DFT results

PET-MAD-S 1.6 (machine-learned potential) run on ScInN2 in P4/mmm, -1% uniaxial strain along [110] finished: strain energy Es = 1.076 meV atom⁻¹, uniaxial stress (+ tensile, − compressive) = -2.880 GPa
GW (G0W0 from PBE) run on rutile titania finished: calculated E_gap = 2.98 eV [experiment: band gap = 3.05 eV (rutile, approximate)]
DFT-PBEsol run on tetragonal Ga4AlNAs4 in I-4m2, tetragonal finished: calculated min. direct gap = 0.172 eV
DFT-PBE run on orthorhombic In4Al2B2Sb3As5 in Amm2, orthorhombic (remark: doubtful: it includes the strain energy of another functional's geometry) finished: E_f = 0.01 eV atom⁻¹
rev-vdW-DF2 run on WMoS3Se in P3m1, at 1 GPa finished: calculated E_gap = 0.76 eV
DFT-PBE run on tetragonal TaRe2 in I4/mmm, tetragonal finished: density of states N(E) averaged over approximately EF ± 0.2 eV = 0.670 states/eV per atom, ⟨vF⟩ = 6.348 10⁵ m/s, isotropic shear modulus μ (Hill approximation) = 143.8 GPa, aggregate Young's modulus Y (VRH) = 373.4 GPa, C11 = 483.6 GPa, C12 = 225.7 GPa
PW91 run on B2 TiRu finished: density of states N(E) averaged over approximately EF ± 0.2 eV = 0.277 states/eV per atom, ⟨vF⟩ = 6.331 10⁵ m/s
DFT (LDA) run on orthorhombic NbPtNi in Imm2, orthorhombic finished: E_f = -0.53 eV atom⁻¹